B5Ir2RhW2 [Imm2, no. 44] was studied in r²SCAN, where its formation energy equals -0.38 eV per atom.

Within r²SCAN, CoCuY3 [C2/m, no. 12] is found to have a formation energy of -0.06 eV per atom.

Within r2SCAN+rVV10, AgCl5HgRb [C2/c, no. 15] is found to have a formation energy of -1.10 eV per atom.

Cs5At2Cl3 [C2/m] was studied in r2SCAN+rVV10, where its formation energy equals -1.99 eV per atom.

Within r2SCAN+rVV10, AsRb3S4 [I-43m, no. 217] is found to have a formation energy of -1.02 eV per atom.

NNa3O9P3Ti [P1, no. 1] was studied in r2SCAN+U, where its formation energy equals -2.48 eV per atom.

Within r²SCAN, CuScSe3Sr [Cmcm, no. 63] is found to have a formation energy of -1.69 eV per atom.

Within r²SCAN, AlSiW6 [Pm-3, no. 200] is found to have a formation energy of -0.08 eV per atom.

Cu2SSe2Si [Cmc21, no. 36] was studied in r²SCAN, where its formation energy equals -0.40 eV per atom.

Within r²SCAN, As2C3Ti5 [R-3m, no. 166] is found to have a formation energy of -1.01 eV per atom.

Within r²SCAN, HfNb2Ge [Cmcm] is found to have a formation energy of -0.49 eV per atom.

Within r²SCAN, Ba2IrPd3Sn4 [P-4m2] is found to have a formation energy of -0.67 eV per atom.

Mo6FeNi3N2 [P21] was studied in r²SCAN, where its formation energy equals -0.23 eV per atom.

Within r²SCAN, ScNbAs2 [R3m] is found to have a formation energy of -1.12 eV per atom.

Within r²SCAN, In2Mg [P2/m, no. 10] is found to have a formation energy of -0.09 eV per atom.

Within r²SCAN, Ru4Y5Zn [P4/mmm, no. 123] is found to have a formation energy of -0.34 eV per atom.

Within r²SCAN, NbSbTi [Pnma, no. 62] is found to have a formation energy of -0.41 eV per atom.

Ba3N7P3 [P2/c, no. 13] was studied in r²SCAN, where its formation energy equals -1.15 eV per atom.

Within r2SCAN+rVV10, C16H14ClNO [P21, no. 4] is found to have a formation energy of -0.03 eV per atom.

BiGaPd2 [Pmmn, no. 59] was studied in r²SCAN, where its formation energy equals -0.42 eV per atom.

C40 CrSi2 [P6222, no. 180] was studied in r²SCAN, where its formation energy equals -0.25 eV per atom. Measurements on it find a formation enthalpy of -100.5 kJ/mol (hexagonal, 298 K).

P3Se4SiY8 [R-3m, no. 166] was studied in r²SCAN, where its formation energy equals -1.93 eV per atom.

Ca4Mg3 [R-3, no. 148] was studied in r²SCAN, where its formation energy equals -0.05 eV per atom.

InW3O9 [P6mm] was studied in r2SCAN+U, where its formation energy equals -2.06 eV per atom.